First-principles data

rev-vdW-DF2 predicts that the band of the O-H stretch of hydrogen-bonded OH bonded to Si (one mode per cell) at the reacting site before the step Zn-O-H* + Hf(NMe2)4 → Zn-O-Hf(NMe2)3* + HNMe2 (earlier: ZnMe2 binds at O-H and loses Me as CH4, then H2O replaces the grafted group's Me with OH, releasing CH4) on α-cristobalite SiO2(101) with 4.9 single silanols per nm² (1.6 nm² cell) (remark: not checked against measurements) has an infrared band strength per cell for out-of-plane polarisation of 300 km/mol.